Crystal & Symmetry & Case & Method & Result \\
\hline
CsRbO₂Cl & #8 & - & r²SCAN & energy of formation -1.34 eV/atom \\
CaPdMnGe₂ & #119 & (100)-oriented surface, 8.3 Å film & MS0 & net moment 0.74 μB/atom \\
Al3InGe4O14 & R-3m & - & TM & energy of formation -2.01 eV/atom \\
VWAsP & Pmn21 & (010) surface, 11.4 Å film & PBEsol & calculated band gap 0.00 eV \\